DFT results

Ti3SnO8 [C222, #21] by PET-OMat-S+D3(BJ) (machine-learned potential) => ΔH_mix relative to TiO2 (I41/amd) and SnO2 (I41/amd) 26.89 meV per atom
TiSnO4 [I-4m2, #119] by RPA@r2SCAN => ΔH_mix relative to TiO2 (I41/amd) and SnO2 (I41/amd) 38.75 meV per atom